{"formula": "alpha-quartz SiO2", "case": "Al_Si–C_O pair", "xc": "DFT-r2SCAN", "association energy (energy cost of separating the pair) for (Al_Si–C_O)′′ formed from Al_Si′ + C_O′ [eV]": -1.39}
{"formula": "rhombohedral LaAlO3", "case": "N_O–Si_Al pair", "xc": "DFT-HSE06", "association energy (energy cost of separating the pair) for Fermi level in the middle of the gap [eV]": 0.49, "association energy (energy cost of separating the pair) for Fermi level at the conduction band minimum [eV]": 0.49}
{"formula": "monoclinic ZrO2", "sg": "P21/c", "case": "Ca on Zr's site next to N on O's site", "xc": "PBE0", "remark": "Ca_Zr–N_O(+5) may not be converged; the host may rearrange around Ca_Zr(0)", "association energy (energy cost of separating the pair) for (Ca_Zr–N_O)^{•••••} formed from Ca_Zr^{×} + N_O^{•••••} [eV]": 1.12}
{"formula": "Ge-I", "case": "Ga_Ge–Ga_Ge pair", "xc": "DFT-HSE06", "association energy (energy cost of separating the pair) for Fermi level at the valence band maximum [eV]": -0.27, "association energy (energy cost of separating the pair) for neutral defects [eV]": -0.27}